GGA-PBEsol predicts that ordered Cd₀.₅Hg₀.₅S in P-4m2, No. 115 (+2.25% shear strain between [110] and [001]) has a lowest optical phonon at the zone centre (negative if imaginary) of 34.23 cm⁻¹.
GGA-PBEsol predicts that Al₃SbAs₂ in P3m1, No. 156 has a lowest optical phonon at the zone centre (negative if imaginary) of 50.51 cm⁻¹.
rigid-ion Morse (force field) gives TiZr2O6 in Immm (at 1.5 GPa) a lowest optical phonon at the zone centre (negative if imaginary) of -28.86 cm⁻¹.
EAM (force field) gives TiMoCo₆ in P-6m2, No. 187 a lowest optical phonon at the zone centre (negative if imaginary) of 67.98 cm⁻¹.
PET-MAD-S 1.6 (machine-learned potential) predicts that CdZnSSe in Pmm2 has a lowest optical phonon at the zone centre (negative if imaginary) of 62.84 cm⁻¹.
GGA-PBEsol predicts that TiNbRu₂ in P4/mmm, No. 123 (-2.25% uniaxial strain along [110]) has a lowest optical phonon at the zone centre (negative if imaginary) of 136.9 cm⁻¹.
MACE-MPA-0 (machine-learned potential) gives K2RuCl3Br3 in R3m a lowest optical phonon at the zone centre (negative if imaginary) of -33.36 cm⁻¹.
r²SCAN gives GeSi5 in Pmma (at 4.5 GPa) a lowest optical phonon at the zone centre (negative if imaginary) of 86.25 cm⁻¹.